First-principles data

| crystal | space group | system | method | remark | result |
|---|---|---|---|---|---|
| single Ni atom on freestanding monolayer 1H-MoTe2 with a V_Mo defect | - | - | RPBE on r2SCAN+rVV10 geometries | the same calculation in r2SCAN+rVV10 missed its lab check | binding energy at the most stable site, relative to the free atom (positive = bound) 5.63 eV; transition-state energy for penetration relative to the free atom -5.49 eV |
| single Y atom on freestanding pristine monolayer 1T-TiS2 | - | - | rev-vdW-DF2 on r2SCAN+rVV10 geometries | the same calculation in r2SCAN+rVV10 missed its lab check | binding energy at the most stable site, relative to the free atom (positive = bound) 6.41 eV; transition-state energy for penetration relative to the free atom -3.23 eV |
| single Sb atom on freestanding pristine monolayer 1T-PtS2 | - | - | RPBE on r2SCAN+rVV10 geometries | the same calculation in r2SCAN+rVV10 missed its lab check; may not be converged | binding energy at the most stable site, relative to the free atom (positive = bound) 0.27 eV; transition-state energy for penetration relative to the free atom 2.57 eV |
| Cu | Fm-3m, No. 225 | Ag_Cu + N_i defect complex, supercell of 108 sites, pair distance 4.03 Å, 1 shared host neighbour, N with 6 neighbouring Cu | PBEsol on rescaled r2SCAN geometries | not checked against measurements | binding energy (positive for attraction) 0.009 eV |
| one Cs atom on free-standing monolayer h-BN with a single B vacancy whose 3 rim atoms are replaced by O | - | - | RPBE on r2SCAN+rVV10 geometries | the same calculation in r2SCAN+rVV10 missed its lab check | binding energy at the most stable site, relative to the free atom (positive = bound) -0.01 eV; transition-state energy for penetration relative to the free atom 6.79 eV; energy of the lowest-energy site referenced to the adatom on the pristine sheet -0.09 eV; transition-state energy for passing through the sheet, relative to an adatom on the pristine sheet 6.70 eV |
| one S atom on free-standing monolayer h-BN with a divacancy | - | - | RPBE-D3(0) on r2SCAN+rVV10 geometries | barely checked against measurements | binding energy at the most stable site (relative to the free atom, positive if bound) 5.89 eV; energy relative to an adatom on the pristine sheet (at its deepest site) -5.17 eV |
| lone chromium atom on a free-standing one-layer 1T-SnS2 membrane with one missing S atom in the top face | - | - | rev-vdW-DF2 on r2SCAN+rVV10 geometries | the same calculation in r2SCAN+rVV10 missed its lab check; a lower state that displaces an atom of the sheet isn't counted | binding energy at the most stable site, relative to the free atom (positive = bound) 4.69 eV; energy of the lowest-energy site referenced to the adatom on the pristine sheet -1.09 eV |
| one Bi atom on free-standing monolayer 1T-PtSe2 with two Se vacancies, one in each face and as close as they can be | - | - | rev-vdW-DF2 on r2SCAN+rVV10 geometries | the same calculation in r2SCAN+rVV10 missed its lab check; may not be converged | binding energy at the most stable site, relative to the free atom (positive = bound) 3.85 eV; transition-state energy for penetration relative to the free atom -2.11 eV; energy of the lowest-energy site referenced to the adatom on the pristine sheet -2.76 eV; transition-state energy for passing through the sheet, relative to an adatom on the pristine sheet -1.02 eV |